First-principles data

| Formula | Symmetry | Functional | Heat of formation [eV per atom] |
|---|---|---|---|
| Fe2Ni3Pt3 | Pmmm | r2SCAN | -0.27 |
| IrLaSn2 | Immm | r2SCAN | -0.78 |
| Pa6C5H | C2/m | r2SCAN | -0.55 |
| Ir4Y5Zn | P4/mmm | r2SCAN | -0.79 |
| B4CaFe | Pbam | r2SCAN | -0.35 |
| Fe3MnSi8 | P4/mmm | r2SCAN | -0.20 |
| Ba3I2Pd | Immm | r2SCAN+rVV10 | -1.27 |
| MgOSc3 | Cmcm | r2SCAN | -1.27 |